Computed values

crystal & space group & system & theory & remark & result & measured \\
\hline
In2B2N3P & Imm2 & - & PBEsol & - & volume per atom 13 Å³ per atom & - \\
potassium trichloride (KCl3) & R-3m & - & PBEsol+D3(BJ) & - & formation energy from the elements -1.2 eV per atom & - \\
V2CoNiSi2 & P-4m2 & +1% biaxial strain in the (001) plane, other dimensions held & PBEsol & doubtful & magnetic moment 0.1 μB per atom & - \\
Pt2NiGe3 & R3m & - & PET-OMat-S (machine-learned potential) & - & formation energy from the elements -0.3 eV per atom & - \\
Pt2AgNiSi4 & Pm & - & BLYP & - & density of electronic states g(E) within roughly 0.2 eV on either side of the Fermi level 0.329 states/eV per atom & - \\
InB4N5 & Imm2 & - & HSE06 & - & onset of the high-absorption region (α ≥ 10/μm) 5.295 eV; reflectance at 589 nm 14.67 %; index of refraction n for 589 nm light 2.241; 589 nm extinction coefficient 0.000; index of refraction n for 193 nm light 2.428; 193 nm extinction coefficient 0.543 & - \\
cubic perovskite strontium ferrate(IV) & - & - & rSCAN & - & density of electronic states g(E) within roughly 0.2 eV on either side of the Fermi level 0.165 states/eV per atom; spin polarization near EF 16.74 %; largest single-site spin moment (m_max) 3.359 Bohr magnetons & ordered moment 2.7 μB (perovskite, for Fe, 77 K, helical spin structure) \\
SrLaBiZrO6 & R3 & - & SevenNet-0 (machine-learned potential) & - & volume per atom 16 Å³ per atom & - \\